Task: estimate the transition-state theory on optB88-vdW//r2SCAN+rVV10 (no better than guessing on published processes) result for the initial uptake of MoO2Cl2 with no inhibitor on bare CoSi2(111), ending in a Si-Co-Si trilayer versus amorphous HfO2 with 6.7 OH per nm² (under 10 Pa of precursor) (remark: r2SCAN+rVV10 missed its lab check on sticking probabilities; first steps on ideal surfaces, not a film's selectivity; one patch of a glass that a learned potential made; this approach missed its lab check on selectivity; uptake on CoSi2(111) may be too high).
Answer: log10 of the uptake rate on CoSi2(111) over that on HfO2 (250 °C) 0.0 and log10 of the uptake rate on CoSi2(111) over that on HfO2 (400 °C) 0.0